MACE-MPA-0 (machine-learned potential) predicts that CaLaTi₂O₆ in Fm3̄m, No. 225 has an incompressibility of 198 GPa.
DFT (PBEsol) gives GaScN2 in P3m1 (on the lattice of GaAlN2) a CBM effective mass of 0.27 m_e.
DFT (PBEsol) predicts that SnSi₂Ge₃ in Imm2, No. 44 (remark: doubtful: the gap is so narrow that the bands may be inverted) has a hole effective mass mh* harmonically averaged over directions of 0.082 m_e.
rVV10 gives Sn₆C₅Ge in P3m1, No. 156 an electronic density of states near the Fermi level (within about 0.4 eV) of 0.229 states/eV per atom.
DFT (PBEsol) gives Fe6CoPt in P4/mmm an electronic density of states near the Fermi level (within about 0.2 eV) of 0.636 states/eV per atom, a spin polarization ratio near the Fermi energy of -38.59 % and a largest atomic spin magnetic moment of 2.692 Bohr magnetons.
DFT (PBEsol) gives ordered ZnS₀.₇₅Se₀.₂₅ in P3m1, No. 156 (ε_biax = +1% in the (0001) plane) a volume of 20 Å^3/atom.
r2SCAN+D3(BJ) predicts that tantalum iridium tetratelluride in Pmn2₁, No. 31 (ε_biax = -1% in the (001) plane) has a volume of 26 Å^3/atom.
r2SCAN meta-GGA predicts that purple plague (AuAl2) in Fm-3m (+1% uniaxial strain along [111], other dimensions held) has an electronic density of states near the Fermi level (within about 0.2 eV) of 0.295 states/eV per atom, a mean Fermi velocity ⟨vF⟩ of 11.18 10⁵ m/s, a ΔE vs. the undeformed cell of 1.102 meV/atom and a uniaxial tensile stress (negative in compression) of 1.920 GPa.
SevenNet-0 (machine-learned potential) predicts that ordered In₀.₅Ga₀.₅N in P3m1, No. 156 has a lowest zone-centre optic mode frequency (negative when imaginary) of 63.49 cm-1.
PW91 predicts that an isolated sheet of GeBi₂Se₂Te₂ (uniaxial ΔL/L0 = -1% along the in-plane direction orthogonal to a shortest lattice vector) has a calculated Eg of 0.0 eV.
DFT (PBE) predicts that Nb2MoCo9 in P63mc has an enthalpy of formation of 0.0 eV per atom.
HSE06 hybrid DFT gives VNb2TaO8 in Cmm2 (-1.5% biaxial strain in the (001) plane) a largest atomic spin magnetic moment of 2.462 Bohr magnetons.